DFT results

Formula; Symmetry; Case; Method; Remark; Result
UPdSb2; P4/nmm; neutral U antisite on the Pd site, 32 atoms per supercell, pure elements as reference; rVV10; doubtful: it includes the strain energy of another functional's geometry; formation energy E_f 1.74 eV
CoPd3; R-3m; (11-20) surface, 4.0 Å film; DFT-r2SCAN; doubtful: it includes the strain energy of another functional's geometry; surface formation energy 1.81 J m⁻²